DFT results

r2SCAN predicts that TaCoSb (space group F-43m) has a density of 11.54 g/cm³, an energy above competing phases of 214 meV/atom, a cohesive energy of 5.16 eV/atom and a states at Fermi level of 0.95 per eV per atom.

r²SCAN+U gives W7O18(PO4)2 (space group P321) a net moment of 0.0 μB/atom.

r2SCAN gives GeSiC2 (space group P-4m2) a density of 4.67 g/cm³, an energy above competing phases of 191 meV/atom and a cohesive energy of 5.90 eV/atom.

r2SCAN gives Tb18CuAl5 (space group P-62m) (remark: 4f moments left out; the magnetic order is undecided) a net moment of 0.0 μB/atom.

PBEsol predicts that Tc2OsC (space group P-6m2) has a volume of 12 Å³/atom.

r2SCAN predicts that AgPa3N4Se2 (space group R3m) has a bulk modulus of 124 GPa.

Experimentally, Cs2SeO4 (Pnma) has a formation enthalpy of -272.34 kcal/mol (298 K). HSE06 gives Cs2SeO4 (space group Pnma) an energy of formation of -1.4 eV/atom.

r2SCAN gives YReB2 (space group Pnma) a density of 9.75 g/cm³, an energy above competing phases of -7 meV/atom, a cohesive energy of 6.59 eV/atom and a states at Fermi level of 0.12 per eV per atom.

HSE06 predicts that In2Ga5Sb3Te6 (space group F222) has a net moment of 0.0 μB/atom.

r2SCAN predicts that CoNi2Si6 (space group Immm) has an energy of formation of -0.4 eV/atom.

vdW-DF-cx gives Re4PS8Br2 (space group P-1) a net moment of 0.0 μB/atom.

DD-RSH-CAM with spin-orbit coupling gives Al3AsSe2S (space group Cm) a calculated band gap of 3.0 eV.